## LiRaVF₆ [C2]
r²SCAN+U results
ΔE to next VB (same spin): 0.00 eV

## C₁₂H₁₀Cl₂CuN₂O₅ [P1̄]
r²SCAN+rVV10 results
ΔE to next VB (same spin): 0.05 eV
absolute VBM↑–VBM↓ separation: 0.22 eV

## LiCr₅S₈ [Cm]
r2SCAN results
ΔE to next VB (same spin): 0.09 eV

## CoPuBr₆ [C2/m]
r²SCAN+U+rVV10 results
ΔE to next VB (same spin): 0.00 eV

## La₂EuB₁₀O₁₉ [C2]
r2SCAN results
ΔE to next VB (same spin): 0.00 eV

## NaAg₂CeCl₈ [P2/m]
r²SCAN+rVV10 results
ΔE to next VB (same spin): 0.13 eV

## Fr2NaNiF6 [I4/mmm]
r²SCAN+U results
ΔE to next VB (same spin): 0.31 eV
absolute VBM↑–VBM↓ separation: 0.23 eV

## LiMnSnS₄ [Imma]
r2SCAN results
ΔE to next VB (same spin): 0.75 eV